Calculated properties

N-vacancy defect near the interface of pseudomorphically strained Al0.5Ga0.5N on GaN(0001), 6.0 Å deep in Al0.5Ga0.5N, from interface 1 (Ga-polar (0001) GaN against Al0.5Ga0.5N), coordinated by 2 Al and 2 Ga by HSE06 (remark: one site in one model; a metastable level; this method missed its lab check; includes rebonding) → vertical charge transition level above the GaN VBM (charge +3 → +2) 1.80 eV, relaxation energy after the vertical transition from charge +3 to +2 1.02 eV, vertical charge transition level above the GaN VBM (charge +2 → +3) -0.17 eV, relaxation energy after the vertical transition from charge +2 to +3 0.96 eV, configuration-coordinate difference ΔQ between the +3 and +2 charge states 3.6 amu^½ Å
O vacancy close to the GaN(0001)/HfO2 interface, interface 1, GaN (0001) (Ga face)/amorphous HfO2, d = 0.8 Å into the HfO2, site bonded to 1 Ga + 2 Hf atoms by HSE06 (remark: one site in one model; one charge is only metastable; includes a wider rearrangement of the stack; not converged with the cell's size; this method missed its lab check; includes rebonding) → vertical charge transition level above the GaN VBM (charge -1 → 0) 3.03 eV, relaxation energy after the vertical transition from charge -1 to 0 1.37 eV, configuration-coordinate difference ΔQ between the 0 and -1 charge states 27.0 amu^½ Å
O_i near the Al2O3/GaN(0001) interface, depth 3.8 Å in a-Al2O3 from interface 1 (Ga-face GaN (0001) against Al2O3), coordinated by 2 Al and 1 O at q = 0, by 3 Al at q = -2 by HSE06 (remark: one site in one model; a metastable level; this method missed its lab check; includes rebonding) → vertical charge transition level above the GaN VBM (charge -1 → -2) 3.38 eV, relaxation energy after the vertical transition from charge -1 to -2 2.50 eV, configuration-coordinate difference ΔQ between the -1 and -2 charge states 5.5 amu^½ Å
a Ga vacancy near the interface of pseudomorphic Al0.25Ga0.75N on GaN(0001), 6.2 Å into the GaN from interface 1, the Ga face, (0001), of GaN against Al0.25Ga0.75N, at a site bonded to 4 N by HSE06 (remark: one site in one model; the defect moves or rebonds away from this site; this method missed its lab check; includes rebonding) → vertical charge transition level above the GaN VBM (charge +4 → +3) 0.79 eV, relaxation energy after the vertical transition from charge +4 to +3 0.69 eV, configuration-coordinate difference ΔQ between the +4 and +3 charge states 15.0 amu^½ Å